Calculated properties

Compound	Space group	System	Functional	Remark	Work function [eV]
Ba3Ca	P-6m2	(11-20) surface, 4.2 Å film	DFT (r2SCAN)	doubtful: a label or description may not fit the structure that was computed	2.31
NiAu intermetallic	-	(001) surface slab, about 14 Å thick, with Cu for the outermost Au	DFT (r2SCAN)	doubtful	4.28
Sc5IrNi4 intermetallic	No. 123	(101) surface, 9.2 Å film	r2SCAN+rVV10	-	3.73
La3IrAu	Cmcm	(110) surface, 11.9 Å film	hybrid DFT (HSE06)	-	2.79